First-principles data

| formula | symmetry | method | result |
|---|---|---|---|
| Mg10Si3O14F4 | Pnnm | r2SCAN shifted to the HSE06 gap | refractive index along the a axis at 589 nm 1.62; refractive index at 589 nm for light polarized along b 1.61; refractive index at 589 nm for light polarized along c 1.61 |
| BiCrAsO6 | C2 | r2SCAN+U shifted to the HSE06 gap | refractive index at 589 nm for light polarized at 40° to a 2.54; real part of the refractive index at 589 nm with the electric field 25° off the b axis 2.75; refractive index n for 589 nm light polarised at 33° to the c axis 3.63 |